[r2SCAN] Ga₂O₃ [#12], cleavage along the (010) plane, β-gallia lattice (β = 104°, b the shortest and a the longest axis), cut across a 1.52 Å interlayer gap, both sides terminated with Ga and O together (remark: on a k-mesh that may miss the band edges): computed energy gap E_g with the separation across the cleavage plane rigidly increased by 0.15 Å = 2.69 eV, computed energy gap E_g with the separation across the cleavage plane rigidly increased by 0.3 Å = 2.37 eV, computed energy gap E_g with the separation across the cleavage plane rigidly increased by 0.45 Å = 2.06 eV, computed energy gap E_g with the separation across the cleavage plane rigidly increased by 0.6 Å = 1.75 eV, computed energy gap E_g with the separation across the cleavage plane rigidly increased by 0.8 Å = 1.37 eV, computed energy gap E_g with the separation across the cleavage plane rigidly increased by 1.05 Å = 0.96 eV
[r2SCAN] amorphous Ga-Zn oxide (Ga:Zn = 1:2), Zn atom (bonded to 4 O; 3.90 Å from the defect) at an O vacancy holding one H (charge +1; as H on metal; the missing O was bonded to 1 Ga and 3 Zn; nearest metals Ga at 1.9 Å, Zn at 2.0 Å, Zn at 2.5 Å, Zn at 2.6 Å and Zn at 3.5 Å) (remark: such values missed their lab check; a learned potential made the glass): C_Q(⁶⁷Zn) = 22.9 MHz, electric-field-gradient (EFG) asymmetry η = 0.27
[rev-vdW-DF2] Q³ α-cristobalite SiO₂(101) surface (4.9 SiOH nm⁻²), band of the C-C stretch of CH bonded to two C and Ru (mixed with the bend of CH bonded to two C and Ru; the higher in wavenumber of 2 such; 2 modes per cell) at the reacting site before the step O-Ru(C5H5)(CO)2* + H2O → O-Ru(OH)(CO)2* + CpH (earlier: RuCpEt(CO)2 binds at O-H and loses Et as C2H6), lateral cell size 1.6 nm² (remark: not checked against measurements): surface-normal component of the infrared intensity per cell = 0.4 km/mol
[r2SCAN] an extra C atom in amorphous Ta4N5, in one cell, at the most stable site, with nearby atoms Ta 2.11, Ta 2.19, Ta 2.19, Ta 2.27, Ta 2.27 Å away (remark: a most stable site has a host atom moved to another place, and a lower one may have been missed; a learned potential made the glass): C Bader charge = -1.77 e, approximate partial atomic volume of carbon = 9.5 Å3, maximum atomic displacement in the host (occurring for N) = 2.91 Å
[DD-PBE0 on HSE06 geometries] monoclinic HfO₂ [#14], zirconium dopant on a hafnium site adjacent to a tantalum dopant on a hafnium site, charge 0, spin 1/2, about C1 symmetry, nucleus: Hf with 7 O at 2.04 to 2.26 Å, 3.29 Å from the atom with the most spin: local spin population from Voronoi analysis = 0.001 electrons
[ωB97X-D3(BJ)] gas-phase ligand exchange Ni(CH2CHCH2)Cp + SiF4 → NiCpF + SiF3CH2CHCH2 (remark: spin-contaminated): entropy of the singlet transition state for step 1 of 2 relative to the separated reactants at 298 K and 1 bar = -169.0 J/(mol K), zero-point correction to the barrier measured from the separated reactants for step 1 of 2 on the singlet pathway = 0.9 kJ mol⁻¹
[optB86b-vdW on r2SCAN geometries] Ta₅N₆ [#193], manganese dopant on a tantalum site, most stable of the symmetry-inequivalent sites (remark: not checked against measurements; a structure wasn't relaxed in its final electronic state; the lone guest isn't fully relaxed): Mn impurity formation energy, referenced to bulk Mn and bulk Ta = 1.19 eV
[PBEsol on HSE06 geometries] HfSiO4 [I41/amd], Cu on Hf's site, charge -1, spin 1, about C2v symmetry, nucleus: Cu with 6 O at 1.99 to 2.18 Å, part of the defect and with the most spin: local spin population from Voronoi analysis = 0.941 electrons
[PW6B95-D3(BJ)//ωB97X-D3(BJ)] the gas-phase oxidative addition Co(CO)3 + CH3OH → CoH(CH3O)(CO)3 (remark: the same calculation in ωB97M-V missed its lab check on activation energies): doublet TS enthalpy relative to isolated reactants (T = 298 K) = 102.3 kJ mol⁻¹
[DD-r2SCAN] monoclinic ZrO2 [P21/c], Ir on Zr's site, net spin 2 μB at charge +1 and 1 μB at charge 0 (remark: the spin is unsure; the host also self-traps holes; from an extrapolated curve; such barriers missed their lab check, and real ones can be far lower): classical h⁺ capture barrier (CCD curve crossing, q_initial = 0) = 0.48 eV
[HSE06] palladium adatom on free-standing single-layer 1T-SnSe₂ (remark: depends on the cell's size; the adatom has sunk in, nearly as a split interstitial; the defect holds the carrier little better than the perfect sheet does; such values missed their lab check): (2+/1+) level relative to the valence band maximum = -0.40 eV, (2+/1+) level's depth below the conduction band minimum = 1.92 eV, position of the +2/+1 defect transition level relative to E_vac = -6.98 eV
[r2SCAN] Ti₅Si₃ [#193], sulfur in an interstitial position, energetically preferred site, S with 6 neighboring Ti (remark: rough, from a coarse k-mesh): relaxation volume ΔV_rel = 9.4 Å3